First-principles data

cubic gallium phosphide, complex of Si incorporated on the Ga sublattice and Si incorporated on the Ga sublattice, charge 0, Cs symmetry, local vibrational mode: the highest of 6, shared by the defect's Si and Si
functional: r2SCAN
remark: the structure may be metastable in r2SCAN
harmonic frequency shift Δω of the defect with a ³⁰Si–³⁰Si pair relative to ²⁸Si–²⁸Si: -10.0 1/cm

diamond-cubic germanium (Fd-3m), complex of O in an interstitial position and substitutional S, at the measured lattice, charge +1, Cs symmetry, local vibrational mode: the highest of 3, an asymmetric Ge-O-Ge stretch
functional: r2SCAN
remark: the cell may be too small
isotopic shift in harmonic frequency when the defect's ¹⁶O is replaced by ¹⁸O: -43.4 1/cm

zinc-blende ZnSe, complex of a vacancy on the Se sublattice and N incorporated on the Se sublattice, charge +1, Cs symmetry, local vibrational mode: the highest of 4, mainly a stretch of Zn-N
functional: r2SCAN
remark: the structure may be metastable in r2SCAN
ν_harm(¹⁵N) − ν_harm(¹⁴N) for isotopic substitution of the defect N: -18.6 1/cm

zinc-blende AlAs (F-43m), Be on Al's site next to interstitial H, charge 0, C3v symmetry, local vibrational mode: the highest of 5, mainly a stretch of As-H
functional: r2SCAN
deuterium isotopic shift Δν in the harmonic approximation (D substituted for the defect H): -610.1 1/cm
harmonic isotopic frequency ratio ω_H/ω_D (D substituted for the H atom of the defect): 1.406

monoclinic zirconia (P21/c), complex of Mg incorporated on the Zr sublattice and C incorporated on the O sublattice, charge 0, at a 3-fold site of O, C1 symmetry, local vibrational mode: the only one, mainly a stretch of O-C
functional: r2SCAN
remark: its lab check passed, but had no case like this
change in harmonic wavenumber when the defect's carbon-12 atom is replaced by carbon-13: -28.9 1/cm
¹⁶O → ¹⁸O isotope shift of the harmonic frequency for an O atom 1.32 Å from the defect C atom: -27.2 1/cm

wurtzite GaN (P63mc), B on Ga's site next to O on N's site, charge +1, Cs symmetry, local vibrational mode: the 2nd highest of 10
functional: r2SCAN
isotopic shift Δν in the harmonic approximation (¹⁰B relative to ¹¹B at the B atom of the defect): 30.2 1/cm

zinc-blende indium phosphide, complex of P on the In site and Mg incorporated on the In sublattice, charge 0, C1 symmetry, local vibrational mode: the 4th highest of 12 found about its light atoms
functional: r2SCAN
remark: further local modes may be missing; may lie within the host's longitudinal optical band
harmonic wavenumber shift Δν̃ of the ²⁶Mg-labelled defect relative to the ²⁴Mg defect: -2.4 1/cm

polar orthorhombic hafnium oxide (Pca21), complex of Sc incorporated on the Hf sublattice and C incorporated on the O sublattice, charge +2, at a 3-fold site of O, C1 symmetry, local vibrational mode: the highest of 2
functional: r2SCAN
remark: its lab check passed, but had no case like this
change in harmonic wavenumber when the defect's carbon-12 atom is replaced by carbon-13: -28.3 1/cm

2H-tungsten disulfide (P63/mmc), complex of C incorporated on the S sublattice and C incorporated on the S sublattice, 2H polytype, at the measured lattice, charge -2, D3h symmetry, local vibrational mode: the 2nd highest of 5, shared by the defect's C and C, 2-fold degenerate
functional: r2SCAN
harmonic vibrational frequency shift on substituting ¹³C for both ¹²C atoms of the defect: -28.2 1/cm

ordered Hf0.5Zr0.5O2 (Pc), complex of H in an interstitial position and W incorporated on the Hf sublattice, polar orthorhombic phase, Hf and Zr in alternate (001) planes, charge -2, C1 symmetry, local vibrational mode: the 3rd highest of 3
functional: r2SCAN
remark: may lie within the host's longitudinal optical band
¹⁶O → ¹⁸O isotope shift of the harmonic frequency for a nearby O atom: -4.3 1/cm

hexagonal La2O3 (P-3m1), Hf on La's site next to Si on La's site, charge +2, at a 4-fold site of O, C1 but nearly Cs symmetry, local vibrational mode: the 2nd highest of 4 found about its light atoms
functional: r2SCAN
remark: its lab check passed, but had no case like this
change in harmonic wavenumber when the defect's silicon-28 atom is replaced by silicon-30: -12.9 1/cm

cubic indium oxide, complex of Ti incorporated on the In sublattice and N incorporated on the O sublattice, charge 0, C1 symmetry, local vibrational mode: the 2nd highest of 3, mostly of atoms other than the defect's N, in a phonon gap
functional: r2SCAN
remark: its lab check passed, but had no case like this; the structure may be metastable in r2SCAN
ν_harm(¹⁵N) − ν_harm(¹⁴N) for isotopic substitution of the defect N: -0.2 1/cm
isotope shift of the harmonic wavenumber for ⁴⁶Ti in place of ⁴⁸Ti at a Ti 1.85 Å from the defect's N: 1.3 1/cm